| Compound | Case | Functional | Remark | Quadrupole coupling eQVzz/h of ¹⁷O [MHz] | Net spin on the atom (in its Voronoi cell) [electrons] |
|---|---|---|---|---|---|
| monoclinic hafnium oxide | (Sr<sub>Hf</sub> + Sn<sub>Hf</sub>) complex, charge -1, spin 1/2, about C1 symmetry, nucleus: O with 1 O at 2.12 Å and 3 Hf at 2.14 to 2.19 Å, with the most spin | r2SCAN on HSE06 geometries | this charge is never the stable one | -7.46 | 0.506 |